Calculated properties

| Compound | Space group | Theory | Electron effective mass [mₑ] |
|---|---|---|---|
| Ag2CdSiTe2Se2 | C2 | r2SCAN+rVV10 | 0.13 |
| Ni3MoO4(TeO3)2 | P212121 | r2SCAN+U | 15.00 |
| C16H8Br2N2 | Cc | r2SCAN+rVV10 | 20.00 |
| La2AlN3 | C2/c | r2SCAN | 1.30 |
| RbKTi4(PO4)6 | R-3 | r2SCAN | 11.00 |
| MgCoO3 | Pnma | r2SCAN+U | 1.10 |
| CsScGeS4 | P2_1/m | r2SCAN+rVV10 | 1.20 |
| ZnIn2CrCl6 | Cm | r2SCAN+U+rVV10 | 3.30 |
| CaGd2O4 | Fd-3m | r2SCAN | 0.81 |
| Ba2MgZrSe5 | Cmc2_1 | r2SCAN+rVV10 | 0.59 |
| ottemannite Sn2S3 | Pnma | r2SCAN+rVV10 | 0.66 |
| RaCo3V2O8(OH)2 | R-3m | r2SCAN+U | 4.40 |